With optB88-vdW//rev-vdW-DF2, we obtain for the cyclo[CCHCHCHCHCH]* → cyclo[CCCHCHCHCH]* + H* step on C54-TiSi₂(131) (Si/Ti termination, axes a < b < c) (remark: the same calculation in rev-vdW-DF2 missed its lab check) an activation barrier from the adsorbed reactant of 0.95 eV. With LAK with a full core hole on r²SCAN geometries, we obtain for the O atom (of those within 4 Å) whose 1s level changes most at an O vacancy (charge +2) in a-InGaZnO₄ (cooling rate 270 K/ps) (remark: such values missed their lab check; a learned potential made the glass; some sites aren't minima in HSE06; some sites include a lasting rearrangement of the glass) a shift of the centroid of the O K-edge absorption (relative to the same atom without the defect, mean over the 6 sites where it's bonded to 1 In and 2 Ga) of -0.19 eV and a shift of the centroid of the O K-edge absorption (relative to the same atom without the defect, mean over the 5 sites where it's bonded to 1 In, 1 Ga and 2 Zn) of -0.05 eV. Calculations on the F-decorated V_O near the interface of HfO₂/SiO₂/Si(001) (0.1 Å from the upper (001) face of Si, interface 1, into amorphous SiO₂) with HSE (remark: one site in one model) yield a net spin moment (charge state -1) of 0.00 μB, a length of the F atom's shortest bond, to Si (charge state -1) of 1.729 Å and an intrinsic atomic orbital (IAO) charge of the F atom (charge state -1) of -0.60 e. With r²SCAN, we obtain for calcium on the tantalum site in Ta₂C (tantalum carbide) (P3̄m1) a Bader charge of Ca of 1.18 e, a magnetic moment of Ca of 0 μB, a relaxation volume of 6.6 Å³, a shortest Ca-C distance of 2.37 Å and a shortest Ca-Ta distance of 2.99 Å.